DFT results

Task: estimate the r²SCAN on HSE06 geometries result for interstitial N in wurtzite ZnO (P63mc) (charge 0, spin 1/2, about Cs symmetry, nucleus: Zn with 1 N at 1.94 Å and 3 O at 1.97 to 1.99 Å, 1.94 Å from the atom with the most spin) (remark: the isotropic part lacks core polarization).
Answer: isotropic part of the zinc-67 hyperfine coupling -31.0 MHz and ⁶⁷Zn dipolar hyperfine coupling T (A∥ = a_iso + 2T) -2.10 MHz